When an Ir-for-Zn substitution in ZnTe is calculated with r2SCAN+rVV10 (remark: this charge state isn't settled), the Bader charge of the Ir atom in charge state +1 is -0.28 e and the Bader charge of the Ir atom in charge state 0 is -0.19 e.